formula & system & theory & remark & result \\
\hline
clean W(110) surface & H2 adsorbed on a full inhibitor layer of (dimethylamino)trimethylsilane (bound by SiMe3(NMe2) → SiC5H14N* + ½ H2; 2.0 per nm²), 1.48 nm² cell & transition-state theory on optB88-vdW//r2SCAN+rVV10 & r2SCAN+rVV10 missed its lab check on layers' densities and losses & log10 of the rate constant of molecular desorption in s⁻¹ (150 °C) 11.9; log10 of the rate constant of molecular desorption in s⁻¹ (250 °C) 11.8; log10 of the rate constant of molecular desorption in s⁻¹ (350 °C) 11.8; log10 of the rate constant of molecular desorption in s⁻¹ (450 °C) 11.7 \\
bare Cu(110) & HfCl4 adsorbed on a full inhibitor layer of butanethiol (bound by BuSH → C4H9S* + ½ H2; 5.6 per nm²), 1.08 nm² cell & transition-state theory on optB88-vdW//r2SCAN+rVV10 & not checked against measurements; with estimated vibrations & log10 of the rate constant of molecular desorption in s⁻¹ (150 °C) 12.4 \\
amorphous HfO2 film surface with an areal OH density of 6.7/nm² & HfCl4 adsorbed on a full inhibitor layer of butyl(dimethylamino)dimethylsilane (bound by SiMe2(nBu)(NMe2) + H* → SiC6H15* + C2H7N; 2.5 per nm²), 1.19 nm² cell & transition-state theory on rev-vdW-DF2//r2SCAN+rVV10 & not checked against measurements; one patch of a glass that a learned potential made; with estimated vibrations & log10 of the rate constant of molecular desorption in s⁻¹ (150 °C) 12.3 \\
bare Ru(0001) & HfCl4 adsorbed on a full inhibitor layer of HCOOH (bound by HCOOH → CHO2* + ½ H2; 7.6 per nm²), less one molecule per cell,, 1.57 nm² cell & transition-state theory on optB88-vdW//r2SCAN+rVV10 & not checked against measurements; the inhibitors move aside, over an unknown barrier; with estimated vibrations & log10 of the rate constant of molecular desorption in s⁻¹ (250 °C) 0.9 \\
pristine TiN(100) & tricarbonyl(trimethylenemethane)ruthenium adsorbed on a full inhibitor layer of octylphosphonic acid (bound by OctPO3H2 → PC8H18O3* + ½ H2; 5.0 per nm²), 1.78 nm² cell & transition-state theory on optB88-vdW//r2SCAN+rVV10 & not checked against measurements; with estimated vibrations & log10 of the rate constant of molecular desorption in s⁻¹ (150 °C) 12.5 \\
(0001)-oriented β-Si3N4 surface functionalized with chlorine at 6.0 atoms/nm² and NH at 6.0 groups/nm² & tricarbonyl(2,3-dimethylbutadiene)ruthenium adsorbed, 1.50 nm² cell & transition-state theory on optB88-vdW//r2SCAN+rVV10 & not checked against measurements & log10 of the rate constant of molecular desorption in s⁻¹ (150 °C) 11.8; log10 of the rate constant of molecular desorption in s⁻¹ (250 °C) 13.0 \\
methylated amorphous SiO2 (a model of SiOCH), with 2.8 Si-CH3 and 1.4 OH per nm², carrying the product of O-H* + Mo(C6H6)2 → O-Mo(C6H6)(C6H6·H)* & H2 adsorbed, 1.45 nm² cell & transition-state theory on rev-vdW-DF2//r2SCAN+rVV10 & not checked against measurements; one patch of a glass that a learned potential made; the slab may have a lower form & log10 of the rate constant of molecular desorption in s⁻¹ (150 °C) 12.8; log10 of the rate constant of molecular desorption in s⁻¹ (250 °C) 12.8; log10 of the rate constant of molecular desorption in s⁻¹ (350 °C) 12.7; log10 of the rate constant of molecular desorption in s⁻¹ (450 °C) 12.7 \\